{"compound": "(NO2)BrF6", "space_group": "C2/m", "method": "HSE06", "calculated band gap [eV]": 4.01}
{"compound": "TaI2Cl2", "space_group": "Immm", "method": "r2SCAN with independent particles and optB86b-vdW's gap, at long wavelengths", "long-wave birefringence by independent particles": 0.303, "long-wave refractive index by independent particles": 2.61}
{"compound": "zirconium platinum indium antimonide Zr2Pt2InSb", "space_group": "P-4m2", "method": "r²SCAN", "electron effective mass [m_e]": 1.03}
{"compound": "lithium lutetium fluoride Li3LuF6", "space_group": "R3", "system": "gap: HSE06, wavelength: 589, thickness: 500", "method": "r2SCAN+rVV10", "calculated Kane energy of the transition across the least direct gap [eV]": 0.29}
{"compound": "barium silver antimonide Ba2AgSb", "space_group": "Fm-3m", "method": "HSE06", "volume [Å³/atom]": 36.4}
{"compound": "barium copper indium hydride Ba2CuInH4", "space_group": "Amm2", "method": "r²SCAN", "magnetic moment [μB/atom]": 0.00}
{"compound": "Rh2CoGa intermetallic", "space_group": "Fm-3m", "system": "transition: Curie", "method": "PBE linear response, Monte Carlo", "Curie temperature by linear response [K]": 698}
{"compound": "gadolinium rhenium hydride GdReH9", "space_group": "P-6m2", "system": "element: H", "method": "r2SCAN, harmonic", "root-mean-square displacement of H along one axis at 298 K by r2SCAN [Å]": 0.166}